formula	system	theory	remark	¹¹⁵In quadrupolar coupling constant C_Q [MHz]
low-density amorphous InGaZnO4 (4.75 g/cm³)	In atom (bonded to 5 O; 3.56 Å from the defect) at an O vacancy holding one H (charge +1; as H on metal; the missing O was bonded to 1 In and 3 Zn; nearest metals Zn at 1.9 Å, In at 1.9 Å, Zn at 2.0 Å, Zn at 3.1 Å and Zn at 3.2 Å)	LAK on r²SCAN geometries	such values missed their lab check, which had only other elements; a learned potential made the glass; the sign means little, as η is near 1	238